Calculated properties

We ran DFT-r2SCAN on CdZn₇S₈ (space group #156) (shear strain of +5.4% between the [0001] and [1-100] directions) and found that its ε(0) is 8.7. When Y₂Sc₂InN₅ (space group #160) is calculated with PW91, the calculated smallest direct gap is 1.296 eV. When HfZr₂O₆ (space group #5) is calculated with PET-OMat-S (machine-learned potential), the G_H is 9.62 GPa, the VRH-averaged elastic modulus E is 26.04 GPa, the ν_VRH is 0.354, the longitudinal wave speed c_L in a polycrystal is 3.572 km/s, the transverse acoustic velocity v_T in polycrystalline form is 1.700 km/s and the Debye temperature from elastic constants is 193.8 K. When Au₂CuCl₃ (space group #164) is calculated with optB88-vdW (remark: doubtful), the N(E) within ~0.2 eV of E_F is 0.211 states/eV per atom. We ran LDA+U on velikite (Cu₂HgSnS₄) and found that its mean atomic volume is 20.4 Å³ per atom. We ran DFT-PBEsol on VNbO₄ (space group #7) and found that its N(E) within ~0.4 eV of E_F is 0.403 states/eV per atom, its spin polarisation of the electronic states near the Fermi level is 68.77 % and its maximum spin magnetic moment on a single atom is 1.621 Bohr magnetons. When Cs₂PdAgF₆ (space group #225) is calculated with DFT-PBE, the N(E) within ~0.2 eV of E_F is 0.415 states/eV per atom. We ran GW (G0W0 from PBE) on ZrTeO₄ (space group #65) and found that its calculated smallest direct gap is 2.381 eV.